First-principles data

When the complex formed by a Mg atom occupying a Hf lattice site and interstitial Li in baddeleyite-type HfO2 (0 charge state, S = 1/2, symmetry close to C1) is calculated with DD-PBE0 on HSE06 geometries (remark: this charge is never the stable one), the net unpaired spin on all hafnium atoms combined is -0.03 electrons, the net unpaired spin on all lithium atoms combined is 0.00 electrons, the net unpaired spin on all magnesium atoms combined is 0.00 electrons and the net unpaired spin on all oxygen atoms combined is 1.03 electrons.
We ran B3LYP-D4/C-PCM on the second transition state in the aqueous cleavage of the Si-N bond of Si(NHSiH3)(NH2)2-NHSiH3 (a cluster model of silicon nitride) by F⁻ with NH4⁺ (3 further explicit waters, etchant at 1 mol/L, its parts already together, associative path; at this point: H transfer) and found that its Si(central)–N(leaving) bond length is 1.929 Å and its imag. freq. (abs. value) is 1134 1/cm.